Computed values

- GaSF, I_S in a sheet, site fraction 1/12: HISS (remark: doubtful) net spin magnetization integrated over the cell 1 μ_B
- hexagonal Sr5Ga2Al3Sn (P-6m2, #187), Zn_Ga, site fraction 1/6: r²SCAN unit-cell edge length a 5.771 Å, c-axis lattice parameter 10.70 Å, average distance from the dopant site to its 3 nearest neighbors 2.646 Å, per-atom volume change ΔV/V_0 0.075 %
- orthorhombic Y2Pd5Cu5 (Pmmm, #47), Ni_Pd (next to 4 Cu, 5 Pd and 3 Y), site fraction 1/10: r2SCAN+rVV10 density of states N(E) averaged over approximately E_F ± 0.4 eV 0.333 states/eV per atom
- trigonal ordered Sn0.75Si0.25O2 (P3, #143): rigid-ion Morse (force field) Hill shear modulus 7.46 GPa, Young's modulus (Voigt–Reuss–Hill average) 21.31 GPa, highest Gamma-point phonon wavenumber of the calculated cell 992.1 cm^-1, Voigt-Reuss-Hill Poisson ratio ν_VRH 0.429
- trigonal ordered ZrSe0.5Te1.5 (P-3m1, #164), ultrathin sheet, 1L nanosheet: rVV10 electron work function 5.04 eV
- cubic Mn7CdO12 (Im-3, #204), neutral V_O, supercell size: 40 atoms: SOGGA density of states N(E) averaged over approximately E_F ± 0.4 eV 0.320 states/eV per atom, spin polarisation in the vicinity of the Fermi level 15.49 %, net spin magnetization integrated over the cell 53.9 μ_B, largest on-site spin moment 3.995 μ_B
- Y4GaAsS2 (P2/m), neutral As vacancy, 32-atom cell: GGA-PBEsol density of states N(E) averaged over approximately E_F ± 0.4 eV 0.410 states/eV per atom
- MnAlF5 (Cmcm), Fe substituting for Mn, 1 in 6: r2SCAN+rVV10 net spin magnetization integrated over the cell 29 μ_B, largest on-site spin moment 4.369 μ_B
- hexagonal Zr6RhAl2 (P-62m, #189), Hg_Al, site fraction 1/6: HSE density of states N(E) averaged over approximately E_F ± 0.4 eV 0.827 states/eV per atom
- monoclinic Hf5NbIn2 (C2/m, #12): BEEF-vdW density of states N(E) averaged over approximately E_F ± 0.4 eV 0.930 states/eV per atom
- monoclinic ordered Fe8In0.5Ga0.5 (C2/m, #12): GGA-PBEsol D_calc 8.645 g/cc, mean distance to the closest neighbouring atom 2.391 Å, unit-cell edge length a 8.986 Å, cell length b 8.532 Å, c-axis lattice parameter 5.692 Å, conventional unit cell angle β 108.4 deg
- Ba3SSe2 (P-3m1), N substituting for S, 1 in 4: DFT-LDA theoretical gap between the highest occupied and lowest unoccupied levels 0.000 eV
- orthorhombic Sc2SbSe (Pnma, #62), (100) surface, t_film = 13.5 Å: r²SCAN theoretical energy gap 0.00 eV
- Ge2TeSe4S2 (Cm): r2SCAN+rVV10 density of states N(E) averaged over approximately E_F ± 0.4 eV 0.121 states/eV per atom, ΔH_mix relative to Ge2TeSe6 (C2/m) and Ge2TeS6 (C2/m) 13.95 meV per atom
- Y2NiGe, (010)-oriented film, approximately 8 Å thick, indexed in the unit cell of the ordered structure: r²SCAN density of states N(E) averaged over approximately E_F ± 0.2 eV 0.443 states/eV per atom
- trigonal Hf3Au2CuAl3 (P31m, #157), neutral V_Al, supercell size: 27 atoms: r2SCAN-L density of states N(E) averaged over approximately E_F ± 0.4 eV 0.460 states/eV per atom
- tetragonal YCuBC (P4/nmm, #129), (100) surface, t_film = 5.3 Å: GGA-PBEsol density of states N(E) averaged over approximately E_F ± 0.2 eV 0.269 states/eV per atom
- monoclinic Lu2GeSiO7 (Cm, #8), neutral H_i, relative to the pure elements, supercell of 33 atoms: r²SCAN E_form 2.94 eV
- tetragonal ZrTa2N (P4/nmm, #129), (100) surface, t_film = 8.2 Å: GGA-PBEsol surface energy σ 2.75 J/m²
- monoclinic VMoSb4 (Cm, #8), As_Sb (next to 2 Mo, 3 Sb and 1 V), site fraction 1/24: GGA-PBEsol energy of substitution -0.41 eV
- Ni5GeAs2, (001) film, about 11 Å thick (on the ordered crystal's own axes), with Bi for the outermost As: GGA-PBEsol mean distance to the closest neighbouring atom 2.391 Å, distance between the outermost atomic planes 11.07 Å, first-neighbor distance from a substitutional site to the film's host atoms 2.675 Å
- tetragonal Y2Pd2Au (P4/mbm, #127), (100) surface, t_film = 11.1 Å: GGA-PBEsol electron work function 3.35 eV
- tetragonal ZrNiCuSi2 (I-4m2, #119), (100) surface, t_film = 3.7 Å: HSE electron work function 3.95 eV
- cubic MgScNiCu (F-43m, #216), (110) surface, t_film = 6.6 Å: r²SCAN density of states N(E) averaged over approximately E_F ± 0.2 eV 0.735 states/eV per atom
- monoclinic HfTiS2Se2 (C2/m, #12), ultrathin sheet, thickness of 2 layers: SCAN+rVV10 ionization potential 5.82 eV
- tetragonal RhNi3Al4 (P4/mmm, #123), Pd_Rh, site fraction 1/4: r²SCAN density of states N(E) averaged over approximately E_F ± 0.4 eV 0.420 states/eV per atom
- trigonal Al2BP2As (P3m1, #156): r2SCANh theoretical largest spacing between adjacent energy levels near the Fermi level 1.430 eV, theoretical gap between the highest occupied and lowest unoccupied levels 1.430 eV
- zinc blende ZnPo, Ag_Zn, site fraction 1/16: r²SCAN unit-cell edge length a 6.333 Å, average distance from the dopant site to its 4 nearest neighbors 2.817 Å, per-atom volume change ΔV/V_0 0.360 %
- tetragonal Mn3B2 (P4/mbm, #127), (101) surface, t_film = 5.1 Å: HISS net magnetization 2.05 μB/atom
- Fe3Co (P4/nmm): r²SCAN unit-cell edge length a 2.833 Å, c-axis lattice parameter 11.49 Å
- SrNbIr (P4/nmm): PET-OMat-S (machine-learned potential) compression modulus 54 GPa
- tetragonal K4Mg4As2BiSb (I4mm, #107): HSE elastic Debye temperature θ_D 238.6 K